Computed values

According to HISS, ordered LaHf$_{0.5}$Zr$_{0.5}$Pt (001) [No. 72] (4.7-Å-thick slab) (remark: doubtful: it includes the strain energy of another functional's geometry) has an E$_{surf}$ of 1.22 J m-2.
At the BLYP level, double perovskite Sr$_{2}$InReO$_{6}$ shows a magnetic moment per atom of 0.20 μ_B/atom.